Computed values

[GGA-PBE] titanium vanadium oxide TiVO4 in P2_1/c, -2.4% strain applied along the [100] axis: largest O–ligand distance in the first coordination shell = 1.982 Å, average transverse strain = 0.809 %
[DFT-LDA] SnSi2O6 in C222 (remark: doubtful): directionally averaged hole effective mass (harmonic mean) = 2.015 mₑ
[MACE-MPA-0 (machine-learned potential)] ordered Mg0.4Cd0.6O in R3m: heat of formation = -1.74 eV per atom
[HSEsol] SnGe2Se3 in Cm, under +1.5% shear between [001] and [010]: computed minimum direct band gap = 0.418 eV